Computed values

1. clean Cu(111), surface Cu atom (bonded to 9 Cu, and to 2 C of the adsorbate; 0.2 Å above the adsorbate-free surface's top heavy atom) beside intact adsorbed (1,3-cyclohexadiene)(methylcyclopentadienyl)iridium, coverage 0.67 per nm²: PBEsol ΔSCF on r2SCAN+rVV10 geometries (remark: its lab check passed, but had no case like this; partly dissociated, with a bond stretched by over 18%) Cu 2p3/2 core-level binding energy (CLBE, Fermi-level reference, aligned to one measured peak) 932.74 eV, Cu 2p3/2 binding energy shift relative to the substrate peak -0.07 eV